According to r²SCANh, Cu2CrSe4 (I-42m) (-1% uniaxial strain along [001]) has a calculated minimum direct energy gap of 1.008 eV. According to MACE-MPA-0 (machine-learned potential), Pt5PdZn4 (P4/mmm) has a bulk elastic modulus of 179 GPa. According to mBEEF, Pd7Pb (Fm-3m) has a DOS near E_F (about ±0.2 eV) of 1.187 states/eV per atom. At the PBEsol level, trigonal InNiTlF6 (P312) shows a lowest zone-centre optic mode frequency (negative when imaginary) of 52.71 cm⁻¹. According to OFR2, MoPtAl (Cmmm) has a calculated VBM–CBM gap of 0.00 eV. According to PBEsol, monoclinic Mn2VZrHf2Si4 (Cm) (+1.6% [010] uniaxial strain) (remark: doubtful: the average over energy may be far from the value at the Fermi level itself, and can even change the other way) has a DOS near E_F (about ±0.2 eV) of 0.730 states/eV per atom. According to HSE06+D3(BJ), triclinic C4H6N4O3Te2 (P-1) has a calculated VBM–CBM gap of 3.48 eV. According to LDA, Ga6Al2Se5S3 (P3m1) has an atomic volume of 22.5 Å³/atom.